First-principles data

Formula	Space group	System	Theory	Remark	Result
gallium nitride (GaN)	P6_3mc	Ga primary knock-on atom (PKA), wurtzite lattice, 4 N nearest neighbours, simulation cell of 192 atoms at 0 K, initial velocity at roughly 3° to [0001] and 3° to the direction towards a bonded neighbour, along a line passing 0.1 Å from the N atom 1.9 Å in front	r2SCAN molecular dynamics	-	greatest distance of the primary recoil atom from its original site for an initial kinetic energy of 11.9 eV 1.19 Å; greatest distance of the primary recoil atom from its original site for an initial kinetic energy of 14.3 eV 1.32 Å; greatest distance of the primary recoil atom from its original site for an initial kinetic energy of 17.2 eV 1.47 Å; greatest distance of the primary recoil atom from its original site for an initial kinetic energy of 20.6 eV 1.61 Å; greatest distance of the primary recoil atom from its original site for an initial kinetic energy of 24.8 eV 1.75 Å; greatest distance of the primary recoil atom from its original site for an initial kinetic energy of 29.7 eV 1.89 Å
IGZO (InGaZnO4)	-	O primary knock-on atom (PKA), layered, Ga/Zn-ordered structure, axes b < a < c, bonded to 1 Ga and 3 In, 182-atom cell at 0 K, kicked along [-1 0.76 0.51], 20° from pointing at a bonded neighbour, on a line that passes 0.8 Å from the In atom 2.1 Å ahead	r2SCAN molecular dynamics	may be off, as a trajectory didn't conserve energy well	greatest distance of the primary recoil atom from its original site for an initial kinetic energy of 29.7 eV 4.51 Å